DFT results

r2SCAN on HSE06 geometries gives Fe on Al's site in wurtzite AlN (P63mc) (charge 0, spin 5/2, about C3v symmetry, nucleus: Al with 4 N at 1.88 to 1.90 Å, 3.09 Å from the atom with the most spin, mean of 3 alike) a ²⁷Al nuclear quadrupole coupling constant (NQCC) of 1.72 MHz and a net spin within the atom's Voronoi cell of 0.010 electrons.